Calculated properties

Ru(EtCp) adsorbed on Ru(10-15) precovered with 11.8 O per nm² (1.35 nm² cell) was studied in RPBE//rev-vdW-DF2 (remark: the same calculation in rev-vdW-DF2 missed its lab check on clean surfaces; the search may have missed a lower arrangement of the layer), where its formation energy w.r.t. Ru(s) + CH<sub>4</sub>(g) + H<sub>2</sub>(g) equals 7.95 eV.
Within RPBE//rev-vdW-DF2, AlH(Me-amd) adsorbed on Al-terminated Ni2Al3(10-11) (Me-amd: N,N'-dimethylacetamidinate) (remark: the same calculation in rev-vdW-DF2 missed its lab check) is found to have a formation energy w.r.t. Al(s) + CH<sub>4</sub>(g) + NH<sub>3</sub>(g) + H<sub>2</sub>(g) of 3.86 eV.
Within DD-PBE0, amorphous indium gallium zinc oxide (In:Ga:Zn = 1:1:2 in atomic ratio) with interstitial oxygen (at a site where it rests at charge 0 as a peroxide ion, with O bonded to In at 2.17 Å, Zn at 2.25 Å, In at 2.31 Å, and O bonded to Zn at 1.95 Å, In at 2.12 Å, Fermi level at the conduction band minimum, against ½O2) (remark: a learned potential made the glass; not checked against measurements, and a related check on crystals missed; a single hole may be bound too weakly; one site in one model) is found to have a defect formation energy E^f[X^q] for q = -1 of -0.24 eV.
cyclo[CH<sub>2</sub>CHCHCHCHCH] adsorbate on the Si/Ti-terminated (131) surface of C54-phase TiSi<sub>2</sub> (axis setting a < b < c) was studied in optB88-vdW//rev-vdW-DF2 (remark: the same calculation in rev-vdW-DF2 missed its lab check), where its formation energy w.r.t. CH<sub>4</sub>(g) + H<sub>2</sub>(g) equals 5.07 eV.
BCl<sub>2</sub> on Rh(100) was studied in rev-vdW-DF2 (remark: this method missed its lab check; some starts fell apart, so it may be short-lived), where its formation energy referenced to gas-phase HCl, BH<sub>3</sub> and H<sub>2</sub> equals -3.49 eV.
Within HSE06, a Ge vacancy near the interface of HfO2/SiO2 on Si0.75Ge0.25(001) strained to Si (4.5 Å into the Si0.75Ge0.25 from interface 4, the lower (001) face of Si0.75Ge0.25 against SiO2, at a site bonded to 1 Ge + 3 Si, Fermi level at the VBM of Si0.75Ge0.25, against Ge) (remark: one site in one model; not converged with the cell's size; not checked against measurements) is found to have an E^f (q = +2) of 3.95 eV.
NH2 adsorbed on Si/Ti-terminated Ti5Si3(0001) was studied in optB88-vdW//rev-vdW-DF2 (remark: the same calculation in rev-vdW-DF2 missed its lab check; the program warned about an electronic state), where its formation energy w.r.t. NH<sub>3</sub>(g) + H<sub>2</sub>(g) equals -1.59 eV.
Within r2SCAN+rVV10//rev-vdW-DF2, atomic Al adsorbed on Al/Cu-terminated θ-CuAl2(101) (remark: the same calculation in rev-vdW-DF2 missed its lab check) is found to have a formation energy with solid elemental Al as reference of -0.05 eV.
COOH adsorbed on RuAl(110) exposing both Al and Ru atoms was studied in rev-vdW-DF2 (remark: this method missed its lab check), where its formation energy referenced to gas-phase H<sub>2</sub>O, CH<sub>4</sub> and H<sub>2</sub> equals 0.96 eV.
Within HISS, an O vacancy near the interface of amorphous HfO2 on amorphous Al2O3 (0.9 Å into the amorphous Al2O3 from interface 1, at a site bonded to 2 Al + 1 Hf, Fermi level at the VBM of amorphous HfO2, against O2 molecules) (remark: one site in one model; a lower structure may be missing; not checked against measurements) is found to have an E^f (q = +2) of -1.58 eV.
interstitial-type O defect near the boundary of non-crystalline Al<sub>2</sub>O<sub>3</sub> on non-crystalline InGaZnO<sub>4</sub> (4.4 Å into the amorphous InGaZnO4 from interface 1, bonded to 2 O at charge +2, bonded to 2 Ga + 1 Zn at charge -2, Fermi level at the VBM of amorphous InGaZnO4, against O2 molecules) was studied in HISS (remark: one site in one model; includes a wider rearrangement of the stack; the defect moves or rebonds away from this site; not converged with the cell's size; not checked against measurements), where its E^f (q = -2) equals 4.90 eV.
CCHCHCC on the Al-precovered (13.2 atoms nm⁻²), Al/Co-terminated CoAl(110) surface (0.91 nm² cell) was studied in r2SCAN+rVV10//rev-vdW-DF2 (remark: the same calculation in rev-vdW-DF2 missed its lab check on clean surfaces; the slab's lower magnetic state isn't used), where its formation energy w.r.t. CH<sub>4</sub>(g) + H<sub>2</sub>(g) equals 7.48 eV.